Calculations on B-Lu co-doped wurtzite AlN with 16.7% B and 16.7% Lu on the cation sites (stress-free, one quasi-random Al32B8Lu8N48 cell) with r²SCAN+rVV10 yield an effective CN of N of 2.8 and a mean bond length of nitrogen atoms of 1.773 angstrom.
Calculations on the GeH₂(OH)-SGeH₃ + Br₂ reaction in water (Ge–S bond oxidation, cluster model of GeS₂) (3 further explicit waters, etchant at 1 mol/L, multistep oxidation) with LC-ωPBE-D3(BJ)/SMD//B3LYP-D4 (remark: this method missed its lab check) yield a free energy of the pre-reaction complex with respect to the isolated reactants at 25 °C of 29.5 kJ mol⁻¹, a relative Gibbs free energy of Int1 (bond unbroken, 25 °C, separated reactants = 0) of 30.8 kJ mol⁻¹, a free energy of intermediate 2, with the bond cleaved and a new group on the centre, relative to the isolated reactants at 25 °C of -21.2 kJ mol⁻¹, a G(Int3) − G(separated reactants) at 25 °C (Int3: bond cleaved, new group on the centre) of -15.3 kJ mol⁻¹ and a product-complex free energy at 25 °C, referenced to the free reactants of -26.0 kJ mol⁻¹.
With r²SCAN-D4/SMD//B3LYP-D4, we obtain for the aqueous cleavage of the Zn-O bond of Zn(OH)(H2O)2-OGa(OH)2(H2O) (a cluster model of an oxide of In, Ga, Zn or Sn, such as IGZO or ITO) by F⁻ (3 further explicit waters, etchant at 1 mol/L, a path on which the metal first binds the new group) (remark: this method missed its lab check; the change with temperature is unreliable; the metal has fewer neighbors than in many solids, so may react far more easily than its film; the metal may hold too few waters; ωB97M-V's barriers on metals are below measured ones; forms with a further bridge, which can be much lower, were left out) a base-10 logarithm of the per-bond Eyring rate in s⁻¹ at 80 °C and an etchant concentration of 1 mol L⁻¹ of 8.6.
Calculations on perovskite-structured BaTiO₃ ((110) film at +2% biaxial strain, space group Cm, pseudocubic axes a ≤ b) with DFT (LDA) (remark: the same calculation in PBEsol on the r2SCAN+rVV10 structure missed its lab check) yield an electronic contribution to the permittivity along a of 6.05, a high-frequency dielectric constant along b of 6.03 and an optical-frequency dielectric constant for E ∥ c of 5.77.
Calculations on polar orthorhombic (Pca21) ZrO2 with La on 6.25% of the cation sites and compensating vacancies on 1.56% of the O sites, with the dopants filling adjacent cation planes in turn, normal to the polar phase's c axis (stress-free, Zr30La2O63 cell, uniform polarization reversal through the tetragonal structure) with r²SCAN+rVV10 (remark: this method missed its lab check; real films switch at far lower fields) yield an ideal coercive field from the steepest point of the switching energy profile, forward of 11.3 MV/cm and an intrinsic switching field from the maximum slope of the energy path, backward of 6.0 MV/cm.
Calculations on the Mg(CF₃)⁻ + Cl dissociation channel of electron attachment to an isolated Mg(CF₃)Cl molecule with ωB97M-V//ωB97X-D3(BJ) (remark: not checked against measurements) yield a thermochemical threshold Eth(0 K) of 3.18 eV.
With transition-state theory on ωB97M-V//r²SCAN+rVV10, we obtain for tricarbonyl(trimethylenemethane)ruthenium adsorbed on a full inhibitor layer of acetic acid (bound by AcOH + NH2* → C2H3O2* + NH3; 4.3 per nm²), less one molecule per cell, on a-Si₃N₄ slab terminated by NH₂ (4.3 nm⁻²) and NH (4.3 nm⁻²) (1.16 nm² cell, gas at 10 Pa) (remark: not checked against measurements; one patch of a glass that a learned potential made; the slab has a lower form; with estimated vibrations) a log10 of the equilibrium site occupancy (fraction of sites) by the intact molecule at 250 °C, neglecting reactions of -7.5.
With r²SCAN+rVV10//rev-vdW-DF2, we obtain for the surface reaction SiFN(CH₃)₂_ads → N(CH₃)₂_ads + SiF_ads on tetragonal MoSi₂(112), Si termination (remark: the same calculation in rev-vdW-DF2 missed its lab check; the surface itself rearranges; the top lies below the separated reactants or products) an activation energy (Ea) relative to the adsorbed reactant state of 0.16 eV.
With r²SCAN+rVV10, we obtain for polar Pca2₁ ZrO₂ containing Y on 6.25% of cation sites together with compensating O-site vacancies on 1.56% of O sites ((001) film at +3% biaxial strain, one quasi-random Zr30Y2O63 cell, uniform polarization reversal with oxygen crossing the cation planes, through Pbcm) (remark: not checked against measurements) a switching barrier Eb of 145.7 meV per formula unit, a ΔE between final and initial polarization states, E_final − E_initial, with dopants kept on their original sites of 3.6 meV per formula unit and a half of the polarisation reversal 2P_s along the c-axis of 72.3 μC/cm².
With r²SCAN with HSE06 band edges, we obtain for a Ta substitutional on In (Ta_In) in IGZO (ZnInGaO₄) in R3m (with the pure elements as reservoirs) (remark: not checked against measurements) a formation energy with the Fermi level at midgap of -4.95 eV and a defect charge state q (EF at midgap) of 2 e.
With RPBE, we obtain for the Al vacancy on Al-terminated D023 Al3Zr(001) (ideal cut, lowest-energy termination) (remark: the same calculation in r2SCAN missed its lab check on pure metals' adatoms; this ideal face wouldn't be stable in equilibrium) a migration barrier of 0.37 eV and an activation energy for diffusion (formation + migration), stoichiometric crystal at 300 °C of 0.70 eV.
Calculations on Ti(HCl)(NH₂)Cl₃ adsorbed on the N/Ti-terminated TiN(100) surface with rev-vdW-DF2 yield a nearest surface N distance from adsorbate Ti of 1.97 angstrom, a minimum Ti(ads)-Ti(surf) bond distance of 2.96 angstrom, a nearest surface Ti distance from adsorbate Cl of 2.51 angstrom, a nearest surface Ti distance from adsorbate N of 2.15 angstrom, a largest Ti-Cl bond length inside the adsorbate of 2.96 angstrom and an internal Cl-H bond length of the adsorbate of 1.30 angstrom.
With DFT (PBEsol), we obtain for the band of the antisymmetric C-H stretch of CH2 bonded to C and N (the lower in wavenumber of 2 such; one mode per cell) at the reacting site after the step Hf(NEtMe)4 → Hf(NEtMe)3* + NEtMe* on unpassivated Si(100) reconstructed into asymmetric dimers with p(2×2) periodicity (1.2 nm² cell) (remark: the product may have lower forms) a mean bond distance of the stretching bonds of 1.118 angstrom.
With r²SCAN-D4/SMD//B3LYP-D4, we obtain for the H₃PO₄-promoted aqueous-phase hydrolysis of the Si-O linkage in the Si(OH)₂F-OSiH₃ cluster representing SiO₂ (3 further explicit waters, etchant at 1 mol/L, associative path) (remark: this method missed its lab check; the change with temperature is unreliable) a base-10 logarithm of the per-bond Eyring rate in s⁻¹ at 80 °C and an etchant concentration of 1 mol L⁻¹ of 4.1 and a base-10 logarithm of the per-bond Eyring rate in s⁻¹ at 160 °C and an etchant concentration of 1 mol L⁻¹ of 3.8.
Calculations on the gas-phase reaction TiCp2Me2 + SiH4 → TiCp2HMe + SiH3Me with PBE0-D3(BJ) yield an imaginary frequency of the transition state (absolute value) of 121 cm-1, a Si-H distance of the breaking bond at the TS of 1.540 angstrom, a Ti-C distance of the breaking bond at the TS of 2.428 angstrom, a transition-state Ti-H bond length (bond being formed) of 1.778 angstrom and a transition-state C-Si bond length (bond being formed) of 2.295 angstrom.
Calculations on Mn at the Σ9 (114)[11̄0] symmetric tilt grain boundary in bcc Mo (substituting for Mo, 4.75 solute atoms per nm²) with LDA + Landauer transport (remark: the same calculation in r2SCAN missed its lab check on pure metals' clean boundaries; what a magnetic solute adds depends strongly on the functional; the functionals differ on the solute's moment; may not be converged; its magnetic state is unsure) yield a ΔRA relative to the clean boundary of 0.011 fΩ m², a resistance–area product (RA) of 0.836 fΩ m², a 1 − T̄ (T̄ = mean electron transmission probability) of 51.7 % and a Landauer conductance per unit area of 0.6189 ×10¹⁵ S/m².